First-principles data

hexagonal VN (P$\bar{6}$m2), vacancy-assisted Fe migration, occupying the N lattice site, associated with a missing N atom by r2SCAN meta-GGA → net Bader charge of the Fe atom in the transition state -0.79 e, magnetic moment of Fe at the transition state 0.35 μB, V$_{rel}$ (saddle point) 11.3 Å^3, closest Fe-N contact in the saddle-point configuration 2.00 angstrom, closest Fe-V contact in the saddle-point configuration 2.08 angstrom